{"compound": "aqueous [Fe(C6H9N3O2)(OH)(H2O)3]²⁺", "system": "octahedral, sextet, ligand bound by 1 carboxyl O and 1 ring N, protonated at amine N and ring N; ligand, in any protonation state: L-histidinate", "method": "ωB97M-V/SMD//B3LYP-D4 with no outer waters", "IAO partial charge of Fe [e]": 1.88, "intrinsic atomic orbital charge on the L-histidinate ligand [e]": 0.40, "mean IAO fragment charge per aquo ligand [e]": 0.10, "q_IAO(OH ligand) [e]": -0.58, "most positive H atomic charge (IAO) [e]": 0.444, "spin population on Fe": 4.30}